First-principles data

clean Ir(111) surface, surface Ir atom (bonded to 9 Ir, and to Cl of the adsorbate; 0.1 Å above the adsorbate-free surface's top heavy atom; one of 3 alike) beside intact adsorbed SiHCl3, 0.98 nm⁻² coverage / RPBE ΔSCF on r²SCAN+rVV10 geometries (remark: its lab check passed, but had no case like this; partly dissociated, with a bond stretched by over 18%; at best metastable, as a reacted form is lower) / core-level Ir 4f7/2 binding energy (from the Fermi level, calibrated to one measured line) 60.60 eV / core-level Ir 4f7/2 binding-energy shift (relative to the substrate's own line) -0.21 eV